Simulation summary

Formula & System & Functional & Remark & Result \\
\hline
monolayer SnO on Fe(100) & - & r2SCAN+rVV10 with HSE06 band edges & the sheet didn't stay whole; this method failed a lab check: a barrier's change between two contacts, against spectra & n-type Schottky barrier height 2.189 eV; p-type Schottky barrier height 1.799 eV \\
V$_{2}$Ga$_{5}$ in contact with Ge(111) & - & r2SCAN with HSE06 band edges & this method failed its lab check & n-type Schottky barrier height 0.73 eV; p-type Schottky barrier height -0.07 eV \\
W in contact with AlN(0001) & - & r2SCAN with HSE06 band edges & this method failed its lab check & n-type Schottky barrier height 2.79 eV; p-type Schottky barrier height 2.82 eV \\
Rh$_{2}$P(100) [Fm$\bar{3}$m]/WS$_{2}$(0001) [P6$_{3}$/mmc] & - & r2SCAN+rVV10 with HSE06 band edges & this method failed a lab check: a barrier's change between two metals on one substrate & n-type Schottky barrier height 0.58 eV; p-type Schottky barrier height 0.92 eV \\
ZrSiO$_{4}$(101)–Pt(111) interface & - & r2SCAN+rVV10 with HSE06 band edges & - & n-type Schottky barrier height 4.11 eV \\
ErMg(100) [Pm$\bar{3}$m]/La$_{2}$O$_{3}$(01$\bar{1}$1) [P$\bar{3}$m1] & - & r2SCAN+rVV10 with HSE06 band edges & this method failed a lab check: a barrier's change between two metals on one substrate; 4f levels left out & n-type Schottky barrier height 0.81 eV; p-type Schottky barrier height 4.46 eV \\
Pd(111)–WSSe monolayer (S side down) interface & - & r2SCAN+rVV10 with HSE06 band edges & this method failed a lab check: a barrier's change between two contacts, against spectra & n-type Schottky barrier height 0.879 eV; p-type Schottky barrier height 1.051 eV \\
Y$_{3}$Si$_{5}$ in contact with Ge(110) & - & r2SCAN with HSE06 band edges & - & n-type Schottky barrier height 0.54 eV; p-type Schottky barrier height 0.11 eV \\
P4/mmm MnPd(001) on Pa-3 RuS2(100) & - & r2SCAN+rVV10 with HSE06 band edges & this method failed a lab check: a barrier's change between two metals on one substrate & n-type Schottky barrier height 0.09 eV; p-type Schottky barrier height 1.66 eV \\
TiZn$_{3}$ in contact with 6H-SiC(0001) & - & r2SCAN with HSE06 band edges & this method failed its lab check & n-type Schottky barrier height 0.79 eV; p-type Schottky barrier height 2.12 eV \\
O_i at the PtSi(110)/Si(111) interface & 1.3×10¹⁴ per cm² & HSE06 & another sort of site lies lower; a lone dopant may differ; an idealized interface; the same calculation in r2SCAN failed its lab check & Schottky barrier height for electrons 0.48 eV; Schottky barrier height to p-type material, φ$_{Bp}$ 0.67 eV \\
TaC in contact with diamond(100) & - & r2SCAN with HSE06 band edges & this method failed its lab check & n-type Schottky barrier height 4.36 eV; p-type Schottky barrier height 0.94 eV \\